Sr4In2Zn6Sn3Ge5 (space group Fmm2) (-1.5% biaxial strain in the (001) plane) was studied in DFT (r2SCAN), where its longest distance from Zn to its first shell of neighbours equals 2.832 Å and its strain normal to the (001) plane equals 0.796 %.

Hf4Pt4Zn3Cd (space group P-1, triclinic) (+1.2% (010) biaxial strain) was studied in DFT (r2SCAN), where its longest distance from Zn to its first shell of neighbours equals 3.310 Å and its strain normal to the (010) plane equals -0.986 %.

MgRuCuZn (space group Pmmm, orthorhombic) was studied in DFT (r2SCAN), where its longest distance from Zn to its first shell of neighbours equals 2.845 Å.

Sc2Ni2Zn (space group Immm, orthorhombic) was studied in DFT (r2SCAN), where its longest distance from Zn to its first shell of neighbours equals 2.475 Å.

Within r2SCAN+rVV10, C4H10Cl2N10Zn (space group C2/c, monoclinic) (under an applied pressure of 16 GPa) is found to have a longest distance from Zn to its first shell of neighbours of 1.925 Å and a change in volume of -27.68 %.